reaction Si(OCH3)4(g) + SiH3N(CH3)2(g) → Si(N(CH3)2)(OCH3)3(g) + SiH3OCH3(g) (ligand exchange) | ωB97M-V//ωB97X-D3(BJ) (remark: not checked against measurements) | transition-state enthalpy at 298 K (relative to the separated reactants, singlet path, step 2 of 2) 24.4 kJ/mol
gas-phase ligand exchange TaH3Cp2 + AlH3 → TaH4Cp + AlH2Cp | r2SCAN-D4//ωB97X-D3(BJ) (remark: not checked against measurements; part of the path wasn't followed, so the barrier may be higher) | transition-state enthalpy at 298 K (relative to the separated reactants, singlet path, step 1 of 2) 18.2 kJ/mol
the gas-phase insertion WF6 + GeH2 → W(GeH2F)F5 | PBE0-D3(BJ)//ωB97X-D3(BJ) (remark: the same calculation in ωB97M-V missed its lab check on activation energies) | transition-state enthalpy at 298 K (relative to the separated reactants, singlet path, step 1 of 2) 11.7 kJ/mol
reaction of PtF6 with CH3OH to form Pt(CH3O)F5 and HF in the gas phase | r2SCAN-D4//ωB97X-D3(BJ) (remark: the same calculation in ωB97M-V missed its lab check on activation energies; strong spin-orbit coupling is left out) | transition-state enthalpy at 298 K (relative to the separated reactants, triplet path, step 1 of 2) -14.9 kJ/mol
addition reaction MoOCl3 + BCl3 → Mo(BCl2O)Cl4 in the gas phase | r2SCAN-D4//ωB97X-D3(BJ) (remark: not checked against measurements) | transition-state enthalpy at 298 K (relative to the separated reactants, doublet path, step 2 of 2) -27.1 kJ/mol
the gas-phase ligand exchange ReF6 + Al(CH3)2Cl → ReClF5 + Al(CH3)2F | ωB97M-V//ωB97X-D3(BJ) (remark: not checked against measurements; strong spin-orbit coupling is left out) | transition-state enthalpy at 298 K (relative to the separated reactants, doublet path, step 2 of 2) -12.9 kJ/mol